DFT results

1. monoclinic HfO2 (space group P21/c), Al on Hf's site next to interstitial F, charge -1, spin 1/2, about C1 symmetry, nucleus: Hf with 7 O at 2.08 to 2.28 Å and 1 F at 2.12 Å, 2.19 Å from the atom with the most spin: r²SCAN on HSE06 geometries (remark: this charge is never the stable one; the isotropic part lacks core polarization) isotropic ¹⁷⁷Hf hyperfine coupling a -20.5 MHz, axial ¹⁷⁷Hf hyperfine coupling b (A∥ = a + 2b) -0.89 MHz